Simulation summary

r²SCAN gives IrRu3Sc2 in P63/mmc, hexagonal a D(EF) of 0.82 per eV per atom.
r²SCAN gives La2MgCu3Ge4 in P-4m2 a D(EF) of 0.30 per eV per atom.